DFT results

vapor-phase oxidative addition (OA) step CuI + H2 → CuH2I | ωB97X-D3(BJ) | activation entropy ΔS‡ at 298 K and 1 bar (triplet pathway, relative to isolated reactants): -81.1 J/(mol K) | zero-point energy contribution to the activation enthalpy relative to the separated reactants on the triplet pathway: -7.2 kJ mol⁻¹
Mo substituting for Si at the coincidence interface of tetragonal MoSi2(110) with N-terminated WC-type TaN(0001), one antisite atom per 0.71 nm², 4:9 coincidence of surface cells, 0.1° rotation, TaN strained by 2.8% and 2.5% | GGA-PBEsol (remark: not checked against measurements; an idealized interface, with no sites tried inside the TaN) | segregation energy at the most stable site, relative to a substitutional site in bulk MoSi2 (negative = favorable segregation): -3.45 eV